Calculated properties

Crystal; Space group; Case; Functional; Remark; Result
CaMgAl(10-10) surface; P-62m; d_slab = 6.8 Å; WC; -; workfunction 2.19 eV
Ca2MgPt2; -; (100) slab, ~9 Å thick; DFT-PBEsol; -; "lattice parameter along the a axis 5.771 Å; cell length b 8.675 Å; average nearest-neighbor distance 2.700 Å; separation of the outermost nuclei along the surface normal 6.630 Å"
BaCa3Se4; P4/mmm; -; DFT-PBEsol; -; cell volume per atom 28.2 Å³/atom
L12 TiAl3; Pm-3m; Zr substituting for Ti, 1 in 8; DFT-PBEsol; -; DOS near EF (about ±0.4 eV) 0.540 states/eV per atom
NbRuCoAg; Pmmm; ruthenium-site platinum (Pt_Ru), doped with 25% platinum; DFT (r2SCAN); -; "DOS near EF (about ±0.4 eV) 0.669 states/eV per atom; spin polarisation of the electronic states near the Fermi level -4.08 %; total spin magnetic moment of the cell 3.813 μ_B; largest atomic spin magnetic moment 1.432 μ_B"
MgPSe3; -; phosphorus-site silicon (Si_P) in a sheet, doped with 25% silicon; DFT-PBEsol; doubtful; workfunction 6.18 eV
Zn4Al3InN4O4; P1; -; DFT-PBEsol; -; cell volume per atom 11.7 Å³/atom
Sr8RuIrO12; R-3; -; PBEsol+DMFT; -; calculated energy band gap 0.54 eV